Calculated properties

## CH₃C(CH₂)(CH₃)N on Mo(110) with 7.1 preadsorbed Cl atoms per nm², cell cross-section 1.12 nm^2
RPBE//rev-vdW-DF2 results
remark: the same calculation in rev-vdW-DF2 missed its lab check on clean surfaces; the layer rearranges into a higher form than its reference, and a lower one may exist
formation energy (against CH4(g), NH3(g) and H2(g)): 5.21 eV
change in adsorption energy from the clean surface (positive if weaker): 2.13 eV

## CH3C(CH3)CH3 adsorbed on Ru(0001)
r2SCAN+rVV10//rev-vdW-DF2 results
remark: the same calculation in rev-vdW-DF2 missed its lab check
formation energy (against CH4(g) and H2(g)): 2.08 eV

## interstitial Cl in amorphous In-Ga-Zn oxide (In:Ga:Zn = 10:1:1), at a site where it rests at charge -1 as a chloride ion, with Cl bonded to Zn at 2.37 Å, In at 2.72 Å, Fermi level at the conduction band minimum, against ½Cl2
HSE06 (relaxed in HSE06) results
remark: a learned potential made the glass; not checked against measurements; one site in one model
formation energy (charge -1): -1.26 eV

## atomic O adsorbed on Si-terminated tetragonal MoSi2(112) precovered with 7.3 O per nm², cell cross-section 1.24 nm^2
optB88-vdW//rev-vdW-DF2 results
remark: the same calculation in rev-vdW-DF2 missed its lab check on clean surfaces; the surface itself rearranges; the layer rearranges into a lower form than its reference; the layer has a lower arrangement that the search missed; may include a further rebuilding of the surface
formation energy (against H2O(g) and H2(g)): -2.35 eV
change in adsorption energy from the clean surface (positive if weaker): -1.33 eV

## CH₂NC(CH₃)NCH on Ni-terminated δ-Ni₂Si(100), indexed with b < a < c
rev-vdW-DF2 results
remark: this method missed its lab check
formation energy (against CH4(g), NH3(g) and H2(g)): 5.04 eV

## amorphous indium gallium oxide (In:Ga = 3:1 in atomic ratio) with interstitial oxygen, at a site where it rests at charge 0 as a peroxide ion, with O bonded to In at 2.13 Å, In at 2.32 Å, In at 2.38 Å, and O bonded to In at 2.14 Å, In at 2.15 Å, Fermi level at the conduction band minimum, against ½O2
HSE06 results
remark: a learned potential made the glass; not checked against measurements, and a related check on crystals missed; one site in one model
formation energy (charge 0): 1.23 eV

## AlClF adsorbed on the Al/Ni termination of NiAl(110)
optB88-vdW//rev-vdW-DF2 results
remark: the same calculation in rev-vdW-DF2 missed its lab check
formation energy (against Al(s), HCl(g), HF(g) and H2(g)): -3.96 eV

## atomic H adsorbed on N/Ti-terminated TiN(100)
rev-vdW-DF2 results
remark: this method missed its lab check
formation energy (against H2(g)): 0.25 eV